First-principles data

With r2SCAN+rVV10, we obtain for Ga4In2S9(110) [P-4n2] (remark: may be polar) a surface energy of 0.54 J/m2.
With r²SCAN, we obtain for the (10-10) surface of La3NiInS7 [P63] a surface energy of 0.62 J/m2.
Calculations on VMgO2(101) [P2/c] with r²SCAN yield a surface energy of 1.25 J/m2.
With r²SCAN, we obtain for Li7CoO16(110) [C2/m] a surface energy of 0.59 J/m2.
With r²SCAN, we obtain for Sc2La2Sr2GeSiO12(10-11) [R3] a surface energy of 1.26 J/m2.
Calculations on RuMo5V6(121) [Immm] with r²SCAN yield a surface energy of 3.22 J/m2.
Calculations on SnPbKRbBr2Cl4(-111) [P-1] with r2SCAN+rVV10 yield a surface energy of 0.23 J/m2.
With r²SCAN, we obtain for W7Ti(112) [P4/mmm] a surface energy of 3.40 J/m2.
With r²SCAN, we obtain for Sn3GaPd2(01-12) [R3m] a surface energy of 0.63 J/m2.
Calculations on Al8In10ZnSiP20(011) [P1] with r2SCAN+rVV10 (remark: may be polar) yield a surface energy of 1.23 J/m2.
Calculations on the (100) surface of MgSc2SnN4 [I4/mmm] with r²SCAN yield a surface energy of 1.21 J/m2.
With r²SCAN, we obtain for Mo3Ge2Si4(031) [Immm] a surface energy of 2.08 J/m2.
With r²SCAN, we obtain for the (100) surface of Y7Ga16Sb [Amm2] a surface energy of 1.08 J/m2.
With r²SCAN, we obtain for Sc4N3Br(0001) [P63/mmc] a surface energy of 0.30 J/m2.
With r²SCAN, we obtain for the (111) surface of Ag3Sn5P6 [I-43m] (remark: may be polar) a surface energy of 0.73 J/m2.
Calculations on BiY2NaS2(01-12) [P-3m1] with r²SCAN yield a surface energy of 0.45 J/m2.
With r²SCAN, we obtain for Al3Au2CoRe(010) [Cmcm] (without spin polarization) a surface energy of 1.12 J/m2.
Calculations on MoTaN2(10-12) [P63/mmc] with r²SCAN yield a surface energy of 2.62 J/m2.
With PBEsol, we obtain for TaHf2Sc2Si3(001) [Cmcm] a surface energy of 1.80 J/m2.
With r²SCAN, we obtain for ZrHfO4(100) [P-4m2] a surface energy of 1.52 J/m2.
With r2SCAN+rVV10, we obtain for SnCd6Hg3Li2Te4Se8(110) [P-4] (remark: may be polar) a surface energy of 0.44 J/m2.
With r2SCAN+rVV10, we obtain for NbAcO4(114) [I41/a] a surface energy of 1.11 J/m2.
Calculations on Ga2RuLa6(0001) [P-62m] with r²SCAN yield a surface energy of 0.82 J/m2.
With r2SCAN+rVV10, we obtain for InTlCl2(221) [P4mm] a surface energy of 0.30 J/m2.